| Crystal | Space group | Method | Remark | Result |
|---|---|---|---|---|
| TaNbCAs | P-6m2 | r²SCAN | - | formation energy -0.71 eV per atom |
| La8P3NSe4 | R-3m | r2SCAN+rVV10 | - | reflectance at 450 nm 27 %; reflectance at 550 nm 21 %; reflectance at 633 nm 12 %; reflectance at 650 nm 10 % |
| Co2VTe6 | C2/m | r2SCAN+rVV10 | - | formation energy -0.23 eV per atom |
| NdSmO2Se | P3m1 | HSE | 4f levels left out | calculated E_gap 3.13 eV |
| Cs2HgZn2Br6 | P-1 | r2SCAN+rVV10 | - | Zn quadrupolar coupling constant C_Q (absolute value) 15.2 MHz; Zn NQR frequency ν_NQR (highest line) 4.15 MHz |
| ordered Ba0.5Ca0.5O | Pnma | r²SCAN | - | effective electron mass in the b direction 0.58 mₑ; electron effective mass along the c axis 0.86 mₑ; electron effective mass along a 0.93 mₑ |
| Ir5In3 | Cmmm | r²SCAN | - | formation energy 0.02 eV per atom |
| SrTl2Po2 | R-3m | r2SCAN+rVV10 shifted to the HSE06 gap | - | long-wavelength index of refraction 3.24; ion-clamped dielectric constant 10.5; refractive index at 589 nm 4.20; Δn (long-wavelength limit) 0.176; birefringence at a wavelength of 589 nm 0.395; direct absorption onset at α = 1 μm⁻¹ 1.99 eV |
| cesium bromate | R3m | r²SCAN | - | average Bader volume of Cs 34.9 Å^3; average Bader volume of Br 14.6 Å^3; average Bader volume of O 17.1 Å^3 |
| SrMn2(P2O7)2 | P-1 | r2SCAN+U | - | average Bader volume of Sr 17.6 Å^3; average Bader volume of Mn 7.8 Å^3; average Bader volume of P 2.8 Å^3; average Bader volume of O 15.2 Å^3 |
| RbLiMgPo2 | I-4m2 | r2SCAN+rVV10 | - | minimum Li–Po interatomic distance 2.89 Å; minimum Mg–Po interatomic distance 2.89 Å; minimum Rb–Po interatomic distance 3.93 Å |
| HfZrMoNi | F-43m | r²SCAN | - | Hf 5d projected DOS at the Fermi level (states/eV per Hf atom) 0.34; Zr 4d projected DOS at the Fermi level (states/eV per Zr atom) 0.35; Mo 4d projected DOS at the Fermi level (states/eV per Mo atom) 0.39; Ni 3d projected DOS at the Fermi level (states/eV per Ni atom) 0.60 |
| Rb5Tl3O | Cmcm | HSE | - | calculated E_gap 0.34 eV |
| ordered Mg0.5Hg0.5Se | Pmn2_1 | r2SCAN+rVV10 | - | Bader partial charge averaged over Mg sites 1.65 e; Bader partial charge averaged over Hg sites 0.44 e; Bader partial charge averaged over Se sites -1.04 e |
| Cs2KTlSb2 | Ibam | r2SCAN+rVV10 | - | Bader partial charge averaged over Cs sites 0.70 e; Bader partial charge averaged over K sites 0.72 e; Bader partial charge averaged over Tl sites 0.06 e; Bader partial charge averaged over Sb sites -1.09 e |
| Ba3SrCa2Mo2O12 | P-4m2 | r²SCAN | - | main component V_zz of the EFG tensor at Sr -0.33 ×10²¹ V/m²; quadrupole asymmetry parameter for strontium 0.00; Sr quadrupolar coupling constant C_Q (absolute value) 2.41 MHz; Sr NQR frequency ν_NQR (highest line) 0.402 MHz; main component V_zz of the EFG tensor at Ca 0.19 ×10²¹ V/m²; quadrupole asymmetry parameter for calcium 0.71 |
| Ta5Nb | Cmmm | r²SCAN | - | ε_2^inter(3 eV) 16; ε_2^inter(5 eV) 17 |
| Zr3Fe | C2/m | r²SCAN | - | bare intraband plasma frequency ħω_p 2.43 eV; smallest principal Drude plasma energy ħω_p 1.57 eV; lowest plasmon frequency 16.53 eV; localized surface plasmon resonance quality factor −ε_1/ε_2 at 633 nm 0.05; solar absorptance of an opaque sample 39 %; T_lum (film thickness 10 nm) 19 % |
| CaMg2In4 | I4/mmm | r²SCAN | - | Mg quadrupolar coupling constant C_Q (absolute value) 3.56 MHz; Mg NQR frequency ν_NQR (highest line) 1.07 MHz; main component V_zz of the EFG tensor at In 3.95 ×10²¹ V/m²; quadrupole asymmetry parameter for indium 0.23; In quadrupolar coupling constant C_Q (absolute value) 73.7 MHz; In NQR frequency ν_NQR (highest line) 12.2 MHz |
| C13H10CuN2O4 | P21 | r2SCAN+rVV10 | - | average Bader volume of N 15.6 Å^3; average Bader volume of H 6.0 Å^3; average Bader volume of Cu 9.9 Å^3; average Bader volume of C 9.2 Å^3; average Bader volume of O 15.3 Å^3 |
| Co2MnPaO6 | P1 | r2SCAN+U | - | effective density of states at the valence band edge at 300 K 3.7e+19 cm⁻³; VB1–VB2 splitting in the spin channel of the VBM 0.49 eV; absolute energy difference between the majority- and minority-spin VBMs 0.36 eV |
| C6H10O | P2_12_12_1 | r2SCAN+rVV10 | - | m_e* (DOS) 11 mₑ; electron effective density of states (Nc) at 300 K 9.5e+20 cm⁻³; gap to the next-higher conduction band 0.00 eV; effective mass of a hole (m*_h) 5.6 mₑ; m*_DOS,h 9.2 mₑ; effective density of states at the valence band edge at 300 K 7e+20 cm⁻³ |
| OsOCl2 | Immm | r2SCAN+rVV10 | - | shear modulus G 42.2 GPa; E-modulus 103 GPa; Poisson ratio 0.22; ρ 6.32 g/cm3; bulk modulus under hydrostatic loading 30.0 GPa; universal anisotropic index 9.3 |
| NaCa2RhO4 | Cmmm | r²SCAN | - | minimum Rh–O interatomic distance 2.13 Å; minimum Ca–O interatomic distance 2.30 Å; minimum Na–O interatomic distance 2.42 Å |